When CHC(C)OH(ads) → CHC(C)O(ads) + H(ads) on the Cu(111) surface is calculated with non-spin-polarized r2SCAN+rVV10//rev-vdW-DF2 in VASP (remark: the same calculation in rev-vdW-DF2 missed its lab check; these minima needn't be the lowest), the forward barrier from the local minimum just before the transition state is 1.782 eV and the reverse barrier from the local minimum just after the transition state is 0.952 eV.

When the reaction cyclo[CCCHCHCH]* → CHCHCHCC* on δ-Ni2Si(100) is calculated with non-spin-polarized r2SCAN+rVV10//rev-vdW-DF2 (remark: the same calculation in rev-vdW-DF2 missed its lab check; these minima needn't be the lowest), the forward barrier from the local minimum just before the transition state is 1.319 eV and the reverse barrier from the local minimum just after the transition state is 0.214 eV.

We ran non-spin-polarized r2SCAN+rVV10//rev-vdW-DF2 on the reaction AlH2(acac)* → AlH(acac)* + H* on θ-CuAl2(001) (acac: acetylacetonate) (remark: the same calculation in rev-vdW-DF2 missed its lab check; these minima needn't be the lowest) and found that its forward barrier from the local minimum just before the transition state is 0.543 eV and its reverse barrier from the local minimum just after the transition state is 0.063 eV.

When the reaction cyclo[C(CH2CH3)CH2CH2CH2CH2CH]* → cyclo[C(CH2CH3)CH2CH2CH2CHCH]* + H* on Mo(321) is calculated with non-spin-polarized r2SCAN+rVV10//rev-vdW-DF2 (remark: the same calculation in rev-vdW-DF2 missed its lab check; these minima needn't be the lowest), the forward barrier from the local minimum just before the transition state is 0.204 eV and the reverse barrier from the local minimum just after the transition state is 0.654 eV.